First-principles data

WC gives Ga2Al2P2AsSb [Pmm2, no. 25] (remark: doubtful: it includes the strain energy of another functional's geometry) an energy of mixing from Ga4P2AsSb and Al4P2AsSb in the Pmm2 structure of 3.838 meV/atom.